Crystal & System & Method & Remark & Change in E_ads with respect to the pristine surface (positive = less strongly bound) [eV] \\
\hline
adsorbed CHOH on Ru(0001) bearing 1.3 preadsorbed 2,4-dimethylpentadienyl (dmpd) groups per nm² & 1.59 nm² cell, dmpd: 2,4-dimethylpentadienyl & r²SCAN+rVV10//rev-vdW-DF2 & the same calculation in rev-vdW-DF2 missed its lab check on clean surfaces; an adsorbed state may be short-lived; the clean surface's cell may differ in width & 0.17 \\
adsorbed NbI5 on the silicon-terminated (10-12) surface of NbSi2 already bearing 3.3 N(CH3)2 per square nanometer & surface cell area 1.53 nm² & r²SCAN+rVV10//rev-vdW-DF2 & the same calculation in rev-vdW-DF2 missed its lab check on clean surfaces; an adsorbed state may be short-lived; it may split as it lands; the search may have missed a lower arrangement of the layer & 0.73 \\
H2 adsorbed on Si-terminated PtSi(011) (axes b < a < c) precovered with 5.1 CH3 per nm² & 1.58 nm² cell & rev-vdW-DF2 & this method missed its lab check on clean surfaces; an adsorbed state may be short-lived & 0.01 \\
RhCl(CO)2 adsorbed on Rh(211) already carrying 7.5 CH3 adsorbates per square nanometre & surface cell area 1.07 nm² & optB88-vdW//rev-vdW-DF2 & the same calculation in rev-vdW-DF2 missed its lab check on clean surfaces; the layer rearranges into a higher form than its reference, and a lower one may exist; an adsorbed state may be short-lived; it may split as it lands & 2.59 \\
MoO2Br2(ads) on B-precovered Mo(321) with an B areal density of 16.2 × 10^14 cm⁻² & surface cell area 1.11 nm² & RPBE//rev-vdW-DF2 & the same calculation in rev-vdW-DF2 missed its lab check on clean surfaces; it may split as it lands; an adsorbed state may be short-lived; the search may have missed a lower arrangement of the layer & 2.49 \\
AlH(CH3) adsorbed on Al-terminated θ-CuAl2(001) precovered with 2.2 Me-amd per nm² & 1.83 nm² cell, Me-amd: N,N'-dimethylacetamidinate & rev-vdW-DF2 & this method missed its lab check on clean surfaces; the layer has a lower arrangement that the search missed; the clean surface's cell may differ in width & -0.17 \\
SiH2I2/Si-terminated TaSi2(10-12) with an Cl precoverage of 9.2 nm⁻² & surface cell area 1.53 nm² & rev-vdW-DF2 & this method missed its lab check on clean surfaces; the surface itself rearranges; the layer rearranges into a lower form than its reference; it may split as it lands; an adsorbed state may be short-lived; may include a further rebuilding of the surface; the layer is metastable; it binds differently on the clean surface & 0.81 \\
NH2NH/Ir(111) with 1.9 EtCp nm⁻² preadsorbed & surface cell area 1.61 nm² & optB88-vdW//rev-vdW-DF2 & the same calculation in rev-vdW-DF2 missed its lab check on clean surfaces; the clean surface's cell may differ in width & 0.48 \\
adsorbed SiHI2 on the silicon-terminated (110) surface of Mo3Si already bearing 3.0 CO per square nanometer & surface cell area 1.35 nm² & RPBE//rev-vdW-DF2 & the same calculation in rev-vdW-DF2 missed its lab check on clean surfaces; an adsorbed state may be short-lived & 0.07 \\
H2 on Al/Sc-terminated Al3Sc(111) with 16.4 preadsorbed Al atoms/nm² & surface cell area 1.16 nm² & rev-vdW-DF2 & this method missed its lab check on clean surfaces; it binds differently on the clean surface & 0.22 \\
Si2Cl6(ads) on NiSi(111) (Ni/Si-terminated, precovered with Cp at 1.9 × 10¹⁴ cm⁻²) & surface cell area 1.54 nm² & RPBE//rev-vdW-DF2 & the same calculation in rev-vdW-DF2 missed its lab check on clean surfaces; the clean surface's cell may differ in width & 0.08 \\
Ni(CH2CHCH2)2 adsorbed on Ni-terminated δ-Ni2Si(100) (axes b < a < c) precovered with 8.6 SiCl per nm² & 1.05 nm² cell & optB88-vdW//rev-vdW-DF2 & the same calculation in rev-vdW-DF2 missed its lab check on clean surfaces; the layer has a lower arrangement that the search missed; the clean surface was searched harder than the layer; it binds differently on the clean surface & 2.26 \\
MoI4 adsorbed on the I-precovered (5.6 nm⁻²), Si-terminated (112) surface of tetragonal MoSi2 & surface cell area 1.24 nm² & optB88-vdW//rev-vdW-DF2 & the same calculation in rev-vdW-DF2 missed its lab check on clean surfaces; the surface itself rearranges; an adsorbed state may be short-lived; it may split as it lands; the search may have missed a lower arrangement of the layer; it binds differently on the clean surface & 2.68 \\
SiCl4/Si-terminated NiSi2(111) with an Ni precoverage of 15.6 nm⁻² & surface cell area 1.15 nm² & optB88-vdW//rev-vdW-DF2 & the same calculation in rev-vdW-DF2 missed its lab check on clean surfaces; it binds differently on the clean surface & -0.37 \\
SiH4 on the Si-terminated RhSi(011) surface (MnP type, axes b < a < c) with a precoverage of 12.6 Si per nm² & surface cell area 1.58 nm² & r²SCAN+rVV10//rev-vdW-DF2 & the same calculation in rev-vdW-DF2 missed its lab check on clean surfaces; the search may have missed a lower arrangement of the layer; it binds differently on the clean surface & 0.24 \\
Al(CH3)2/Al-terminated RuAl(100) with an O precoverage of 16.7 nm⁻² & surface cell area 1.07 nm² & r²SCAN+rVV10//rev-vdW-DF2 & the same calculation in rev-vdW-DF2 missed its lab check on clean surfaces; the surface itself rearranges; the layer rearranges into a lower form than its reference; an adsorbed state may be short-lived; it binds differently on the clean surface & -2.78 \\